GaBNP [P3m1] by DFT (PBE) → computed smallest direct gap 0.436 eV
CrBO₃ [R-3c] by DFT (PBE) → maximum local spin moment 3.098 μB
Mn₅Fe₂Li₅O₁₂ [C2] by PBE+U → length of lattice vector a 5.298 Å, b 8.892 Å, cell parameter along the c axis 9.980 Å, conventional-cell β 98.30 degrees
GaNi₂GdSi₂ [Cmcm] by PBE+U → formation enthalpy -0.57 eV/atom